First-principles data

Crystal  Symmetry  System  Theory  Remark  Result
Be32Se31Br  P-43m, #215  -  DFT-r2SCAN  -  formation energy from the elements -0.9 eV/atom
BaSn3O4  P-62c, #190  interstitial chlorine atom  r2SCAN, against HSE06's band edges  -  acceptor ionization energy ΔEA from the valence band edge 1.16 eV; depth ΔE of the deepest defect level from the closer of Ec and Ev 1.16 eV
cubic MnZrF6  Fm-3m  -  r2SCAN+U  -  maximum local magnetic moment 4.28 Bohr magnetons; net magnetization 0.00 T; energy by which FM order is favored over the best competing order -1 meV per magnetic atom
Bi4As2S3  P-3m1, #164  -  r2SCAN+rVV10  -  average volume per atom 26 Å^3/atom
MoZn7  Fm-3m, #225  interstitial boron atom  DFT-r2SCAN  sensitive to the k-mesh  B binding energy (one added atom) -1.09 eV
(0001)-oriented niobium gallium carbide MAX phase surface  P6_3/mmc, #194  sites: 2  the study of adsorption in the RPA (on RPBE's orbitals and structures)  -  RPA site-preference energy of CO (top minus best other site) 0.80 eV
SnS2 (stannic sulfide)  Fd-3m, #227  aluminum substituting for tin  r2SCAN, against HSE06's band edges  -  donor CTL below the CB minimum 1.24 eV; acceptor ionization energy ΔEA from the valence band edge 0.84 eV; depth ΔE of the deepest defect level from the closer of Ec and Ev 0.84 eV; defect emission peak energy 0.64 eV; classical capture barrier 0.15 eV
Ca3Sn2O7  Cmc2_1, #36  neutral oxygen monovacancy, O-rich growth conditions  DFT-r2SCAN  -  formation energy E_f 4.8 eV